First-principles data

When a substrate-free HfO$_2$ film 4 cation layers thick, cut parallel to the (100) plane of the non-polar Pbcn crystal (Miller indices referred to a 4.9 × 5.7 × 5.2 Å cell, clean surface) is calculated with r2SCAN+rVV10 (remark: not checked against measurements), the effective coordination number in cation layer 1 from the surface, averaged over both faces is 4.7 and the effective coordination number in cation layer 2 from the surface, averaged over both faces is 5.9.

We ran r2SCAN+rVV10 on the reaction TiI4 → TiI3* + I* on clean Ru(0001) (1.01 nm² supercell) and found that its q$_B$(reacting Ru, TS) from Bader charge analysis is 0.01 e, its q$_B$(reacting Ti, TS) from Bader charge analysis is 1.32 e and its q$_B$(reacting I, TS) from Bader charge analysis is -0.26 e.

We ran PBE0-D3(BJ) on r2SCAN+rVV10 geometries on the reaction Al-N + HCl → Al-Cl + H-N of one molecule with one Al-N bond in a-AlN (minimum over the sampled bonds of this type) (remark: the same calculation in r2SCAN+rVV10 missed its lab check on reaction energies; a learned potential made the glass; the search is unsure in glasses with a metal; the attacked bond doesn't fully break) and found that its E(product) − E(empty glass) − E(free molecule) is -1.08 eV.

We ran LAK with a full core hole on r2SCAN geometries on an O atom (neighbours Ga at 1.82 Å (which has 4 O), In at 2.10 Å (5 O), In at 2.45 Å (6 O)) in InGaZnO$_4$ quenched into the amorphous state at 270 K ps⁻¹ (defect-free, quenched sample 4, rearranged to a lower-energy structure, broadened by 1 eV, energy axis aligned to the experimental ZnO peak) (remark: not checked against measurements; a learned potential made the glass) and found that its σ$_{peak}$ (O K-edge absorption, 1st of 3 peaks) is 0.74 Mb, its maximum cross-section σ$_{max}$ of O K-edge absorption peak 2 of 3 is 0.77 Mb and its O K-edge NEXAFS cross section at the 3rd of 3 maxima is 0.80 Mb.

When 2H-MoTe2 (P63/mmc) with Ta on 3.12% of the Mo sites (4.1×10²⁰ cm⁻³) (bulk layered crystal, periodic array of neutral dopants, at the undoped r2SCAN+rVV10 lattice, no spin-orbit coupling) is calculated with TASK on r2SCAN+rVV10 geometries (remark: the same calculation in HSE06 missed its lab check), the Burstein–Moss shift of the undoped host at the same hole concentration in the rigid-band approximation is 0.083 eV, the hole optical mass from rigid-band filling of the pure host to the same carrier concentration is 1.10 m0 and the unscreened plasma frequency ħω_p (rigid-band model of the undoped host, same hole density) is 0.712 eV.

We ran PBEsol on r2SCAN+rVV10 geometries on a free-standing (110) film of 12 cation layers cut from cubic (Fm-3m) ZrO2 (bare, held to its symmetry) (remark: not checked against measurements; keeps its phase only while its symmetry is held) and found that its E$_{surf}$ (mean of both faces) is 1.42 J/m², its E$_{rel}$ (reference: bulk monoclinic P21/c) is 411.8 meV per cation and its vacuum-level difference ΔE$_{vac}$ between the two sides (absolute value) is 0.00 eV.

When the L12 Al3Sc(111) / 1 atomic plane of rock-salt TiN(001) / L12 Al3Sc(111) junction (bottom/middle/top, coincidence cell of 3:10:3 surface cells, strained by ≤ 2.3%, parallel close-packed rows, top and bottom leads aligned) is calculated with r2SCAN + Landauer transport (remark: this method missed its lab check on sharp joins of pure metals; an idealized interface), the resistance–area product (RA) is 1.72 fΩ m², the mean reflection coefficient for electrons is 48.3 % and the area-normalized Landauer conductance is 0.2802 ×10¹⁵ S/m².

We ran r²SCAN on Ge$_{In}$–C$_{O}$ in bixbyite In$_2$O$_3$ (charge +3, C1 symmetry, local vibrational mode: the 2nd highest of 4, mainly a stretch of O-C) and found that its kinetic energy distribution (KED) fraction for the C atom in the defect is 0.66, its squared amplitude of the normalised mass-weighted eigenvector on one O atom at a distance of 1.29 Å from the defect C is 0.33 and its displacement angle θ relative to ⟨111⟩ (defect C) is 3 degrees.